DFT results

At the r2SCAN level, Mo2N [I41/amd] shows a D_calc of 9.53 g/cm^3, an energy relative to the most stable decomposition products of 44 meV atom⁻¹, a cohesion energy of 5.67 eV atom⁻¹ and a total DOS at the Fermi energy of 0.68 per eV per atom. In experiments on it, the density is 9.3 g/cm³ (β, tetragonal).

According to r2SCAN, Cd2Ge2AsP3 [C2] has a D_calc of 4.83 g/cm^3, an energy relative to the most stable decomposition products of 3 meV atom⁻¹ and a cohesion energy of 3.03 eV atom⁻¹.

At the r2SCAN level, CN₃Y₈ [R3̄m, no. 166] shows a D_calc of 4.89 g/cm^3, an energy relative to the most stable decomposition products of 51 meV atom⁻¹, a cohesion energy of 5.61 eV atom⁻¹ and a total DOS at the Fermi energy of 0.47 per eV per atom.

At the r2SCAN level, B₂HfTa [Amm2, no. 38] shows a D_calc of 13.18 g/cm^3, an energy relative to the most stable decomposition products of 10 meV atom⁻¹, a cohesion energy of 7.51 eV atom⁻¹ and a total DOS at the Fermi energy of 0.30 per eV per atom.

According to r2SCAN, Ga₂SiTa₅ [I4/mcm, no. 140] has a D_calc of 13.70 g/cm^3, an energy relative to the most stable decomposition products of 34 meV atom⁻¹, a cohesion energy of 6.66 eV atom⁻¹ and a total DOS at the Fermi energy of 0.57 per eV per atom.

According to r2SCAN+rVV10, In5P3S3 [Cm] has a D_calc of 4.44 g/cm^3, an energy relative to the most stable decomposition products of 44 meV atom⁻¹ and a cohesion energy of 3.51 eV atom⁻¹.

According to r2SCAN+rVV10, FLiO₃S [C2/m, no. 12] has a D_calc of 2.41 g/cm^3, an energy relative to the most stable decomposition products of -33 meV atom⁻¹ and a cohesion energy of 4.31 eV atom⁻¹.

According to r2SCAN, C₂CaCdO₆ [R3̄, no. 148] has a D_calc of 3.81 g/cm^3, an energy relative to the most stable decomposition products of 0 meV atom⁻¹ and a cohesion energy of 5.51 eV atom⁻¹.

According to r2SCAN+rVV10, LiN₃Si₂ [Cmc2₁, no. 36] has a D_calc of 3.02 g/cm^3, an energy relative to the most stable decomposition products of -110 meV atom⁻¹ and a cohesion energy of 5.65 eV atom⁻¹.

According to r2SCAN, EuOsSi2 [P21/m] has a D_calc of 8.89 g/cm^3, an energy relative to the most stable decomposition products of -47 meV atom⁻¹, a cohesion energy of 5.57 eV atom⁻¹ and a total DOS at the Fermi energy of 0.62 per eV per atom.

According to r2SCAN, orthorhombic FeSi₂ has a D_calc of 5.08 g/cm^3, an energy relative to the most stable decomposition products of -98 meV atom⁻¹ and a cohesion energy of 4.95 eV atom⁻¹. When it is measured, the density is 4.93 g/cm³ (298 K, pycnometric).

At the r2SCAN level, NdSbSc [I4/mmm, no. 139] shows a D_calc of 6.24 g/cm^3, an energy relative to the most stable decomposition products of -51 meV atom⁻¹ and a total DOS at the Fermi energy of 0.88 per eV per atom.